Calculated properties

hexagonal close-packed metallic lithium | PBE+D3 | density of states within about 0.2 eV of the Fermi level: 0.478 states/eV per atom | mean Fermi velocity: 7.853 10⁵ m/s
titanium niobium tantalum silicide Ti2NbTaSi4 [Pmmm] | DFT (PBE) | volume: 15.3 Å³ per atom
KScNb2O6 [Amm2], on the lattice of KScTi2O6 | DFT (PBEsol) | mean distance to the nearest neighbour: 2.017 Å | mean distance from the Nb site to its 6 nearest neighbours: 1.948 Å
SnGe2SeTe2 [P3m1] | PET-OMAD-S (machine-learned potential) | volume: 26.3 Å³ per atom